Computed values

We ran PBEsol on Ga3Al5PAs7 in R3m (at 1.5 gigapascals) (remark: doubtful) and found that its electron effective mass is 0.33 electron masses.
When C10H8I2N2Pt in C2/c (at 2 gigapascals) is calculated with rev-vdW-DF2 (remark: doubtful), the electron effective mass is 2.44 electron masses.
When LiSbF6 in Fm-3m is calculated with r2SCAN, the electron effective mass is 1.03 electron masses.
When Al6N5As in R3 is calculated with optB88-vdW, the electron effective mass is 0.26 electron masses.
We ran PBEsol on CsRbK2Sr4Bi4 in I4mm (-0.8% biaxial strain in the (001) plane) and found that its electron effective mass is 0.16 electron masses.
When wurtzite zinc telluride ((11-20) biaxial strain, ε = +3%) is calculated with PBEsol+D3, the electron effective mass is 0.08 electron masses. In experiments on unstrained ZnTe (F-43m), the electron mass is 0.124 m_e (conduction band edge).
We ran vdW-DF2 on zinc selenate in I4_1/a and found that its electron effective mass is 0.35 electron masses.
We ran PBEsol on the calcium bismuth tin oxide CaBi2SnO6 in R3 and found that its electron effective mass is 1.15 electron masses.
When Al6BAs7 in R3m ((0001) biaxial strain, ε = +1.5%) is calculated with PBEsol (remark: doubtful: the gap is so narrow that the bands may be inverted), the electron effective mass is 0.08 electron masses.
When Ga3AlSe2S2 in P3m1 (+2.4% uniaxial strain along [1-100], other dimensions held) is calculated with rev-vdW-DF2, the electron effective mass is 0.16 electron masses.
We ran r2SCAN on ordered Mg0.4Zn0.6S in Imm2 (-0.5% axial strain in the [010] direction) and found that its electron effective mass is 0.23 electron masses.
When the lanthanum gold oxide LaAuO3 in Ama2 is calculated with PBEsol (remark: doubtful), the electron effective mass is 2.75 electron masses.